{"compound": "BiAs2S4", "space_group": "P1, triclinic", "method": "HSE06", "calculated least direct gap [eV]": 1.95}
{"compound": "TlBiSe2 (thallium bismuth selenide)", "space_group": "R-3m, rhombohedral", "method": "r2SCAN+rVV10", "volume [Å³/atom]": 29}
{"compound": "ThRh4Zn3", "space_group": "R-3m, rhombohedral", "method": "r2SCAN, harmonic", "highest phonon at Γ without the LO shift by r2SCAN [cm⁻¹]": 241, "most imaginary phonon (negative, or 0 if there is none) by r2SCAN [cm⁻¹]": -49, "lowest optical phonon at Γ (negative if imaginary) by r2SCAN [cm⁻¹]": 73, "top of the phonon spectrum by r2SCAN [cm⁻¹]": 247, "lowest phonon among the waves that double the cell (negative if imaginary) by r2SCAN [cm⁻¹]": -49}
{"compound": "chalcopyrite BeSnAs2", "space_group": "I-42d", "method": "r2SCAN", "electronic permittivity by r2SCAN": 11.46}
{"compound": "sodalite-type Ca4Al6O12Te", "system": "temperature: 300", "method": "Boltzmann equation in PBEsol", "ratio of the best direction's lattice thermal conductivity to the worst's at 300 K by the Boltzmann equation in PBEsol": 1.00, "mean width of the phonons, as a share of their frequency, at 300 K by the Boltzmann equation in PBEsol [%]": 2.98}
{"compound": "CaC2-type lanthanum dicarbide", "method": "r2SCAN", "resistivity at 300 K of a square wire 8 nm wide in r2SCAN, with any correction for spin-orbit coupling [μΩ cm]": 21.3, "Drude lifetime of the electrons at 300 K in r2SCAN, with any correction for spin-orbit coupling [fs]": 9.3, "phonon-limited resistivity at 77 K by Ziman's formula in r2SCAN, with any correction for spin-orbit coupling [μΩ cm]": 2.22, "plasma energy in r2SCAN, with any correction for spin-orbit coupling [eV]": 5.73, "rise of the phonon-limited resistivity with temperature at 300 K in r2SCAN, with any correction for spin-orbit coupling [% per K]": 0.391, "ratio of the highest to the lowest resistivity by direction in r2SCAN, with any correction for spin-orbit coupling": 1.73}
{"compound": "TiSe3", "space_group": "P21/m", "method": "rev-vdW-DF2", "magnetic moment [μB/atom]": 0.0}
{"compound": "wurtz-stannite Ag2CdGeS4(230) surface", "method": "r2SCAN+rVV10", "remark": "perhaps lowered by a distortion", "surface energy [J/m2]": 0.4}
{"compound": "SrHfTeO6", "space_group": "P312, trigonal", "method": "HSE06", "calculated band gap [eV]": 4.6}
{"compound": "SrGeO3", "space_group": "R-3", "method": "r2SCAN", "magnetic moment [μB/atom]": 0.0}
{"compound": "Li2ZrWO6", "space_group": "R3", "method": "HSE06", "lattice thermal conductivity in its best direction at 300 K by the Boltzmann equation in HSE06 [W/(m K)]": 4.50}
{"compound": "Tm3B5O12", "space_group": "Pmna, orthorhombic", "method": "r2SCAN", "remark": "4f moments left out", "magnetic moment [μB/atom]": 0.0}